DFT results

Calculations on GdCo3Si2 (space group P6/mmm) with DFT-r2SCAN yield a volume of 14 Å³ per atom.

With DFT-PBE, we obtain for BaSbS$_2$I (space group C2/c, monoclinic) a volume of 34 Å³ per atom.